First-principles data

formula; symmetry; method; formation energy [eV/atom]
CuAl2AsSe2; I-4m2; r2SCAN+rVV10; -0.7